Q: What does PBEsol give for a 4-atom Mg cluster on bare α-Al2O3(0001) (lowest form found, unreacted with the surface) (remark: the same calculation in r2SCAN+rVV10 missed its lab check; the flat form isn't level)?
A: The binding energy per atom relative to isolated adatoms (positive = bound) is 0.33 eV, the energy to remove one atom from the cluster as an isolated adatom is 0.06 eV, the E/atom above the bulk metal is 0.09 eV, the per-atom atomisation energy of the adsorbed cluster into gas-phase atoms, leaving the clean slab is 1.62 eV and the reaction energy for dissociation into adsorbed fragments of 2 and 2 atoms is 1.45 eV.

Q: What does rev-vdW-DF2 give for atomic C adlayer on Al/Co-terminated CoAl(110) (0.91 nm² cell) (remark: the program warned about an electronic state)?
A: The φ (coverage 8.8 nm⁻²) is 5.51 eV and the mean atoms-in-molecules (Bader) net charge per adsorbate at 8.8 per square nanometre is -1.20 e.

Q: What does r2SCAN+rVV10 give for interstitial Se inside the layer in free-standing monolayer 2H-WSe2?
A: The charge state with the lowest formation energy at midgap E$_{F}$ is 0.00 e.

Task: estimate the r2SCAN+rVV10 on r2SCAN geometries result for an additional molybdenum atom in the amorphous Ga$_{2}$O$_{3}$ matrix (charge +3, Fermi level at mid-gap, mean over cells' lowest sites) (remark: not checked against measurements; a learned potential made the glass).
Answer: dissolution energy relative to bulk Mo -2.26 eV and solution energy relative to a free Mo atom -8.25 eV

Task: estimate the ωB97X-D3(BJ) result for the transition state of the gas-phase reaction CH3CH2SH + Si(OH)3(Si(OH)3) → SiH(OH)3 + Si(OH)3(SCH2CH3) (singlet path; second reactant: a molecular model of an oxygen vacancy, which is an Si-Si bond; surface modeled: silica).
Answer: bond-forming Si···S distance 2.30 Å and Mayer bond order of the forming Si-S bond 0.70

Task: estimate the HSE06 on r2SCAN geometries result for an O atom (bonded to 2 In and 1 Zn at 1.92 to 2.15 Å) in amorphous multicomponent oxide with In, Ga and Zn cations in a mole ratio of 3:1:2 (defect-free, quenched sample 4) (remark: such values missed their lab check; a learned potential made the glass; the sign means little, as η is near 1).
Answer: C_Q(¹⁷O) -5.18 MHz

Q: What does ωB97X-D3(BJ) give for gaseous V(OMe)4⁺ (singlet, cation of: tetramethoxovanadium)?
A: The distance from the vanadium centre to a ligand oxygen atom is 1.692 Å, the smallest O–V–O valence angle is 109 deg and the maximum bond angle θ(O-V-O) is 110 deg.

Q: What does RPBE + transition-state theory with r2SCAN vibrations give for an aluminum interstitial in Mo$_{3}$Al$_{8}$ (C2/m, monoclinic) (cell with β = 101°) (remark: the same calculation in r2SCAN missed its lab check on diffusion in compounds)?
A: The log10 D$_{d}$ ∥ a (defect diffusivity in cm²/s, T = 300 °C) is -12.3.

Q: What does scalar-relativistic Hartree-Fock give for an isolated neutral Na–Rh atom pair (lowest electronic state found, head-on collision, by centre-of-mass energy) (remark: not checked against measurements)?
A: The r$_{min}$ at 1000 eV is 0.4954 Å and the r$_{min}$ at 3000 eV is 0.3268 Å.

Q: What does r2SCAN on HSE06 geometries give for substitutional phosphorus on the nitrogen site in β-Si$_{3}$N$_{4}$ (charge -1, spin 1/2, on the N site with 3 Si at a mean 1.74 Å, about C1 symmetry, nucleus: Si with 4 N at 1.70 to 1.74 Å, 3.19 Å from the atom with the most spin) (remark: this charge is never the stable one)?
A: The N↑ − N↓ in the atom's Voronoi cell is 0.035 electrons.

Task: estimate the optB88-vdW//r2SCAN+rVV10 result for the reaction Mo(NtBu)2(NMe2)2 → Mo(NtBu)(NMe2)2* + NtBu* (Mo(NtBu)2(NMe2)2 = bis(tert-butylimido)bis(dimethylamido)molybdenum) at a full inhibitor layer of ethanol (bound by EtOH → C2H5O* + ½ H2; 5.9 per nm²), less one molecule per cell, on bare Mo(110) (1.54 nm² cell) (remark: not checked against measurements; a higher saddle may lie on the way; a lower path may exist; from a constrained structure, not a true saddle; the reference layer relaxed to a lower form).
Answer: ΔE$_{TS}$ (vs. separated reactants) 3.13 eV, activation energy from the adsorbed state 4.11 eV and ΔE$_{TS}$, inhibited minus uninhibited surface, each at its best site 7.35 eV

Q: What does RPBE//rev-vdW-DF2 give for the fragmentation of surface-bound CH$_{3}$NC into surface-bound CH$_{3}$N and a carbon adatom on the silicon-terminated (021) face of C49 TiSi$_{2}$ (axes chosen so that a < c < b)?
A: The activation energy from the adsorbed reactant is 0.84 eV.

Task: estimate the harmonic transition-state theory on r2SCAN+rVV10//rev-vdW-DF2 result for *CH$_{3}$CH$_{2}$CH$_{3}$ → *CH$_{3}$CH$_{2}$CH$_{2}$ + *H over Rh(111) (remark: the same calculation in rev-vdW-DF2 missed its lab check on barriers; the slab's lower magnetic state isn't used).
Answer: log₁₀ of the forward rate constant k$_{f}$ (s⁻¹) at 200 °C 7.3, log₁₀ of the forward rate constant k$_{f}$ (s⁻¹) at 300 °C 8.2, log₁₀ of the forward rate constant k$_{f}$ (s⁻¹) at 400 °C 8.8, log10 of the site-normalized backward rate constant in s⁻¹ at unit coverages, 300 °C 7.4 and reactive sticking coefficient at 300 °C (log10) -2.1

Task: estimate the ωB97M-V/SMD//B3LYP-D4 result for the first intermediate in the aqueous cleavage of the Ge-Ge bond of Ge(GeH3)(OH)2-GeH3 (a cluster model of germanium) by OH⁻ (3 further explicit waters, etchant at 1 mol/L, associative path; at this point: adduct).
Answer: Wiberg bond index of the Ge–Ge bond to the leaving group 0.91, q$_{IAO}$(central Ge) 0.94 e and intrinsic atomic orbital (IAO) charge of the departing germanium 0.21 e

Q: What does r2SCAN give for an H atom (of a hydroxyl; nearest O at 0.991 and 1.85 Å; its O has Ga at 1.88 Å (which has 4 O), Ga at 1.96 Å (4 O)) at interstitial H (charge +1; as a hydroxyl; nearest metals Ga at 2.4 Å, Ga at 2.4 Å, In at 2.9 Å, In at 3.1 Å and Ga at 3.1 Å) in amorphous multicomponent oxide with In, Ga and Zn cations in a mole ratio of 2:2:1 (remark: such values missed their lab check, which had only other elements; a learned potential made the glass)?
A: The quadrupolar coupling C_Q(²H) is 0.217 MHz and the asymmetry parameter of the nuclear quadrupole interaction is 0.10.

Task: estimate the ωB97M-V//ωB97X-D3(BJ) result for the gas-phase dissociative ionization e⁻ + Hf(vinyl)(OMe)3 → Hf(OMe)3⁺ + C2H3 + 2 e⁻ (remark: not checked against measurements).
Answer: thermochemical threshold at 0 K 9.72 eV

Q: What does detailed balance with unit sticking on optB88-vdW//rev-vdW-DF2 give for the cyclo[CH$_{2}$CH$_{2}$CH$_{2}$CH$_{2}$CH$_{2}$CH$_{2}$CH$_{2}$CH$_{2}$] ring adsorbed on Si-terminated PtSi(011) (b < a < c setting) (remark: the same calculation in rev-vdW-DF2 missed its lab check on binding energies)?
A: The lg(k$_{des}$/s⁻¹) at T = 200 °C is 9.1, the lg(k$_{des}$/s⁻¹) at T = 300 °C is 10.3 and the lg(k$_{des}$/s⁻¹) at T = 400 °C is 11.1.

Q: What does scalar-relativistic ωB97M-V give for an isolated neutral Sr–Tc atom pair (lowest electronic state found, relative to the separate atoms) (remark: not checked against measurements)?
A: The interatomic potential at 0.7 Å is 803.1 eV, the interatomic potential at 0.8 Å is 498.8 eV, the interatomic potential at 0.9 Å is 310.3 eV, the interatomic potential at 1 Å is 193.2 eV, the interatomic potential at 1.1 Å is 121.5 eV and the interatomic potential at 1.2 Å is 76.99 eV.

Task: estimate the ωB97M-V//ωB97X-D3(BJ) result for the gas-phase dissociation CuCp(C2H4)⁺ → Cu(C2H4) + Cp⁺ (remark: not checked against measurements).
Answer: D(0 K) 4.78 eV

Task: estimate the B2GP-PLYP-D3(BJ)//ωB97X-D3(BJ) result for the gas-phase ion-pair formation e⁻ + SnMe3F → SnMe2F⁺ + CH3⁻ + e⁻ (remark: not checked against measurements).
Answer: thermochemical threshold at 0 K 10.00 eV

Q: What does r2SCAN-D4//PBE0-D3(BJ) give for the gas-phase reaction TeH(tBu) → TeH + tBu (remark: spin-orbit coupling is treated only roughly)?
A: The bond dissociation energy at 298 K (as an enthalpy) is 172.6 kJ/mol.

Task: estimate the rev-vdW-DF2 result for H* on Si-terminated tetragonal MoSi$_{2}$(112) with additional Si preadsorbed at a coverage of 12.1 nm⁻² (1.24 nm² cell) (remark: this method missed its lab check on clean surfaces; the surface itself rearranges; the layer rearranges into a lower form than its reference).
Answer: E$_{form}$ (ref. H$_{2}$(g)) -0.58 eV and weakening of adsorption relative to the clean surface (positive if weaker) -0.06 eV

Q: What does RPBE//rev-vdW-DF2 give for *CH$_{4}$ → *CH$_{3}$ + *H over Ni(111) (remark: not checked against measurements)?
A: The reaction energy relative to isolated adsorbed species, without coadsorbate interactions is 0.42 eV.

Q: What does HSE06 give for a near-interface Ge dangling bond with two Si and one Ge back-bonds at SiO$_{2}$ on strain-relaxed Si$_{0.75}$Ge$_{0.25}$(001) (1.4 Å into the Si0.75Ge0.25 from interface 1, total charge 0, reaction: Ge• + H2 → Ge-H + H) (remark: one path at one site in one model; the released atom ends up bonded, not free; an end point may not be fully relaxed; this method missed its lab check)?
A: The energy of the transition state with respect to the neutral dangling bond plus free H$_{2}$ is 1.64 eV, the final-state energy relative to the isolated neutral dangling bond and gas-phase H$_{2}$ is 0.73 eV and the reaction energy at infinite separation of reactants and products is 1.50 eV.

Task: estimate the ωB97M-V//r2SCAN+rVV10 result for N,N-dimethylaniline adsorbed on amorphous HfO2 with 6.7 OH per nm² (1.19 nm² cell) (remark: not checked against measurements; one patch of a glass that a learned potential made).
Answer: non-dissociative adsorption energy (negative if bound) -1.39 eV

Task: estimate the optB88-vdW//rev-vdW-DF2 result for SiN/RhAl(110) with mixed Al/Rh termination (remark: the same calculation in rev-vdW-DF2 missed its lab check).
Answer: E$_{form}$ (ref. NH$_{3}$(g), SiH$_{4}$(g), H$_{2}$(g)) -0.12 eV

Q: What does transition-state theory on r2SCAN-D4//PBE0-D3(BJ) give for the gas-phase reaction ZnMe(StBu) → ZnMe(SH) + Me2C=CH2 (remark: not checked against measurements)?
A: The common logarithm of the unimolecular rate coefficient in the high-pressure limit (s⁻¹), 200 °C is -7.7, the common logarithm of the unimolecular rate coefficient in the high-pressure limit (s⁻¹), 300 °C is -3.8 and the common logarithm of the unimolecular rate coefficient in the high-pressure limit (s⁻¹), 400 °C is -1.1.

Q: What does HISS give for N occupying the oxygen site in amorphous 5:1:6 In-Ga-Zn oxide (at an O site originally bonded to Zn at 1.90 Å, Zn at 1.93 Å, In at 2.09 Å) (remark: a learned potential made the glass; not checked against measurements, and a related check on crystals missed; a single hole may be bound too weakly; one site in one model)?
A: The transition level ε(1+/0) measured down from the CBM is 1.43 eV, the transition level ε(0/1-) measured down from the CBM is 0.72 eV, the transition level ε(1+/0) measured from the VBM is 1.68 eV and the transition level ε(0/1-) measured from the VBM is 2.38 eV.

Q: What does rev-vdW-DF2 give for AlH$_{2}$(CH$_{3}$CH(CH$_{3}$)O)/Al$_{3}$Ti(110) (Al-terminated) (remark: this method missed its lab check on binding energies)?
A: The harmonic-oscillator adsorption free energy at 10 Pa, 200 °C is -0.96 eV, the harmonic-oscillator adsorption free energy at 10 Pa, 300 °C is -0.67 eV and the harmonic-oscillator adsorption free energy at 10 Pa, 400 °C is -0.39 eV.

Q: What does LAK on r2SCAN geometries give for a Ga atom (bonded to 4 O; 3.00 Å from the defect) at an O vacancy (charge +2; the missing O was bonded to 1 In, 1 Ga and 1 Zn; nearest metals In at 2.4 Å, Zn at 2.5 Å, Ga at 3.0 Å, Ga at 3.4 Å and Zn at 3.8 Å) in low-density amorphous InGaZnO$_{4}$ (4.75 g/cm³) (remark: such values missed their lab check; a learned potential made the glass; includes a lasting rearrangement of the glass)?
A: The ⁷¹Ga quadrupole coupling C_Q (eQV_zz/h) is -8.6 MHz.

Q: What does transition-state theory on rev-vdW-DF2//r2SCAN+rVV10 give for MoCl5 adsorbed on a full inhibitor layer of butanethiol (bound by BuSH → C4H9S* + ½ H2; 5.7 per nm²) on clean (0001) facet of Ru (1.57 nm² cell) (remark: not checked against measurements; each molecule is taken to wait as the bound ion; the adsorbed precursor is ionized, so this holds only at about one per cell; with estimated vibrations)?
A: The Arrhenius activation energy of molecular desorption at 400 °C is 1.18 eV, the log10(k$_{des}$/s⁻¹) for molecular desorption at 250 °C is 5.4, the log10(k$_{des}$/s⁻¹) for molecular desorption at 400 °C is 8.0 and the log10(k$_{des}$/s⁻¹) for molecular desorption at 550 °C is 9.6.

Task: estimate the PBE0-D3(BJ) result for the gas-phase reaction GaH2(NEtMe) → GaH2(NHMe) + C2H4 (remark: not checked against measurements).
Answer: ΔH_298K for the reaction 91.0 kJ/mol and ΔS of reaction at T = 298 K and p = 1 bar 158 J/(mol K)